Computed values

S occupying a Ru site at the coincidence-site-lattice Σ9 (221)[11̄0] symmetric tilt boundary in CsCl-type RuAl, solute replacing Ru at 1.6 Å from the GB plane, coverage of 1 atom per 0.80 nm²; r2SCAN meta-GGA (remark: not checked against measurements; the solute relaxes over 1 Å off that site); segregation energy from substitutional solution in the RuAl bulk (negative when the solute is bound): -1.48 eV